Computed values

When molecular O2 at an interstitial site in a-InGaZnO4 with a reduced density of 5.53 g/cm³ (at a site beside a void where it rests at charge 0 as a triplet O2 molecule, with O bonded to no metal, and O bonded to no metal) is calculated with HSE (remark: a learned potential made the glass; not checked against measurements, and a related check on crystals missed; one site in one model; includes a lasting rearrangement of the glass), the transition level below conduction band (0/-2) is 0.47 eV and the transition level below conduction band (-1/-2) is 0.44 eV.